Computed values

We ran r2SCAN+rVV10 on the reaction Ge-Se + H2O → Ge-OH + H-Se of one molecule with one Ge-Se bond in non-crystalline GeSe2 (in the reactant complex for cleavage of one typical Ge–Se bond (length 2.4 Å, Ge–Se–Ge angle 101°, Ge center bound to 4 Se, departing Se to 2 Ge)) (remark: a learned potential made the glass) and found that its distance between the attacked Ge and the leaving Se is 2.40 Å, its Ge(attacked)–O(molecule) distance is 6.85 Å, its distance d(O–H) between the molecule's O and the H being transferred is 0.97 Å and its distance between the leaving Se and the transferred H is 6.43 Å.